{"formula": "(100)-oriented tetragonal NbScSi surface", "sg": "P4/nmm", "case": "3.8 Å film", "xc": "PET-OMAD-S (machine-learned potential)", "surface energy [J/m^2]": 1.90}